Relaxed structures from a DFT study of C2 adsorbed on Si-terminated NbSi2(10-12) precovered with 11.7 Si per nm²

They can include metastable forms and reference structures, such as a clean host or a free molecule. Learned potentials proposed many of the starting structures, and made any amorphous part.

A slab (Nb27Si78), relaxed in rev-vdW-DF2 with the first 45 atoms held:
105
Lattice="14.3393 0 0 -4.658 10.7008 0 0 0 22.5" pbc="T T F"
Si 10.837 1.617 6
Si 6.56 2.243 6.037
Si -0.275 5.184 6
Si 9.787 5.81 6.037
Si 2.952 8.751 6
Si -1.325 9.377 6.037
Si 13.782 0.504 6.487
Si 2.67 4.071 6.487
Si 5.897 7.638 6.487
Nb 8.364 0.541 6.881
Si 4.105 1.081 6.863
Nb 11.592 4.108 6.881
Si 7.332 4.648 6.863
Nb 0.479 7.674 6.881
Si 10.559 8.215 6.863
Nb 0.284 2.986 7.313
Nb 3.511 6.553 7.313
Nb 6.738 10.12 7.313
Nb 1.702 0.082 7.744
Nb 4.929 3.648 7.744
Nb 8.156 7.215 7.744
Si 9.119 3.031 7.763
Si -1.993 6.598 7.763
Si 1.234 10.165 7.763
Si 12.238 1.901 8.138
Si 1.126 5.468 8.138
Si 4.353 9.035 8.138
Si 6.803 2.023 8.588
Si 2.526 2.649 8.626
Si 10.03 5.59 8.588
Si 5.753 6.216 8.626
Si -1.082 9.157 8.588
Si 8.981 9.783 8.626
Si 9.748 0.911 9.076
Si -1.364 4.478 9.076
Si 1.863 8.045 9.076
Nb 4.331 0.947 9.47
Si 0.071 1.487 9.451
Nb 7.558 4.514 9.47
Si 3.298 5.054 9.451
Nb 10.785 8.081 9.47
Si 6.525 8.621 9.451
Nb 10.589 3.393 9.901
Nb -0.523 6.96 9.901
Nb 2.704 10.526 9.901
Nb 12.004 0.501 10.336
Si 5.084 3.433 10.299
Nb 0.877 4.063 10.349
Si -2.793 10.543 10.332
Si 8.318 7.006 10.354
Nb 4.107 7.622 10.361
Si 8.225 2.296 10.685
Si 11.439 5.843 10.745
Si 0.351 9.421 10.682
Si 2.719 2.377 11.136
Si 12.824 3.029 11.19
Si 5.969 5.966 11.21
Si 1.724 6.65 11.188
Si 9.229 9.566 11.162
Si 4.937 10.185 11.296
Si 5.806 1.265 11.579
Si 8.994 4.902 11.688
Si -2.205 8.411 11.681
Nb 0.282 1.347 12.023
Si 10.371 1.891 12.105
Nb 3.495 4.909 12.094
Si -0.721 5.491 12.088
Nb 6.762 8.457 12.057
Si 2.525 9.079 12.067
Nb 3.462 0.19 12.415
Nb 6.573 3.737 12.409
Nb 9.74 7.412 12.583
Si 12.059 0.208 12.925
Nb 7.973 0.954 12.896
Si 1.253 3.623 12.943
Nb 0.03 8.063 12.885
Si 4.307 2.589 13.023
Nb 11.225 4.378 12.991
Si 4.375 7.521 12.952
Si 7.421 6.156 13.267
Si -3.532 9.877 13.359
Si 8.863 3.285 13.612
Si 1.574 6.095 13.603
Si -0.98 2.991 13.745
Si -2.081 6.711 13.799
Si 1.213 10.274 13.775
Si 8.255 8.849 14.315
Si 13.873 0.537 14.516
Si 10.065 0.682 14.522
Si 4.336 5.47 14.594
Si 5.864 9.065 14.594
Si 6.329 2.449 14.729
Si 10.128 6.197 14.745
Si -1.585 9.791 14.77
Si 2.789 3.602 14.874
Si 3.959 1.398 15.061
Si 6.603 4.853 15.132
Si 1.473 8.079 15.084
Si 11.418 2.594 15.238
Si 0.402 4.359 15.317
Si 3.878 7.742 15.294
Si 7.389 0.412 15.521
Si 9.704 4.129 15.659
Si -0.864 7.715 15.704
Si -0.716 2.246 16.218
